Calculated properties

Ga₂AlInO₄ (space group R-3m, rhombohedral), 2/2 SL by DFT (LDA) → N(E) within ~0.4 eV of E_F 0.081 states/eV per atom
CrFeIr₂ (space group Pmm2, orthorhombic) by DFT (LDA) → N(E) within ~0.4 eV of E_F 0.952 states/eV per atom
YPtSiGe (space group C2/m, monoclinic), 2/2 SL by DFT-PBEsol → theoretical VBM–CBM gap 0.00 eV
Zr₂CuRh (space group Cmmm, orthorhombic), 1/1 SL by DFT-PBEsol → avg. distance from Cu to its 13 NNs 2.966 angstrom
OsN2 (space group Pnnm) by DFT-r2SCAN → formation enthalpy 0.45 eV per atom
Co₂Cu (space group I4/mmm, tetragonal) by EAM (force field) → bulk modulus B 154 GPa
ScTiCuAl3 (space group P3m1), 1 + 1 superlattice by DFT-PBEsol → N(E) within ~0.4 eV of E_F 0.555 states/eV per atom
LaRhPdSbAs (space group P4/nmm) by DFT-r2SCAN → unit cell dimension a 4.522 angstrom, lattice parameter c 10.12 angstrom, crystal density 8.740 g/cm3, mean nearest-neighbour distance 2.703 angstrom, avg. distance from Sb to its 5 NNs 2.674 angstrom